First-principles data

PBEsol on HSE06 geometries run on 4H-CSi (#186), Ti–O complex (Ti(Si)–O(C)), 4H polytype, charge -1, spin 1/2, on the hexagonal site of C and the quasi-cubic site of Si, about Cs symmetry, nucleus: C with 3 Si at 1.84 to 1.85 Å and 1 Ti at 2.07 Å, 2.07 Å from the atom with the most spin, mean of 2 alike finished: carbon-13 contact hyperfine coupling = -6.42 MHz, ¹³C anisotropic hyperfine parameter b (A∥ = a + 2b) = -1.10 MHz, N↑ − N↓ in the atom's Voronoi cell = 0.018 electrons
r2SCAN on HSE06 geometries run on C (#227), Mg–vacancy pair (V(C)–Mg(C)), charge -1, spin 3/2, about C2h symmetry, nucleus: C with 3 C at 1.49 to 1.51 Å and 1 Mg at 2.09 Å, with the most spin, mean of 4 alike (remark: the ground state is unsure; in a test radical the isotropic part was over 25% off the all-electron value) finished: carbon-13 contact hyperfine coupling = 51.2 MHz, ¹³C anisotropic hyperfine parameter b (A∥ = a + 2b) = 16.0 MHz